Computed values

Within r2SCAN+rVV10, Tl3La2ScS6 [C2/m] is found to have a heat of formation of -1.67 eV per atom.